First-principles data

Calculations on vacancy-compensated ZrO<sub>2</sub>:Sr (space group P42/nmc, 6.25 at.% Sr on a cation basis, 3.12% of O sites empty, dopants successively filling neighboring cation planes ⊥ b of the polar phase) (stress-free, Zr30Sr2O62 cell) with HSE06 on r2SCAN+rVV10 geometries (remark: the same calculation in r2SCAN+rVV10 missed its lab check) yield an energy relative to the polar Pca21 phase of -16.6 meV per formula unit. With r2SCAN on r2SCAN+rVV10 geometries, we obtain for an O atom (bonded to 2 Al and Ni of the surface) of adsorbed atomic O on clean (110)-oriented NiAl surface (coverage 1.08 per nm²) a Bader charge of O (ground state) of -1.51 e, a Bader charge of O (with the core hole, counting its charge) of -0.96 e and an adsorbate's gain of Bader electrons with the core hole (which overstates the charge transfer) of 0.44. Calculations on the reaction HfCp(NMe2)3 → Hf(C5H5)(NMe2)2* + NMe2* (HfCp(NMe2)3 = (cyclopentadienyl)tris(dimethylamido)hafnium) at a full inhibitor layer of 1-hexyne (bound by BuCCH → C6H9* + ½ H2; 6.3 per nm²) on clean Ru(0001) surface (1.57 nm² cell, gas at 10 Pa) with transition-state theory on r2SCAN+rVV10 (remark: not checked against measurements; a surface atom is drawn up, over an unknown barrier; from a constrained structure, not a true saddle; with estimated vibrations) yield a log10 of the prefactor of the reaction from the adsorbed state in s⁻¹ (250 °C) of 8.4 and a log10 of the rate constant of the reaction from the adsorbed state in s⁻¹ (250 °C) of -84.3. With r2SCAN+rVV10, we obtain for SiMe3(NEt2) adsorbed on bare Mo(110) (coverage 0.89 per nm², intact) a deformation energy of the surface of 0.10 eV, a deformation energy of the adsorbate of 0.44 eV, an interaction energy of the deformed adsorbate and surface of -1.71 eV and a nonlocal dispersion term of the adsorption energy of -0.85 eV.